* N3 Nb1 Ta2 in P-62c: r2SCAN volume 11 Å³ per atom